Simulation summary

Within HSE06@PBE, ordered Mg0.5Zn0.5Se (P-4m2) (+1% biaxial strain in the (100) plane, other dimensions held) is found to have a computed direct gap E_g,dir of 2.532 eV.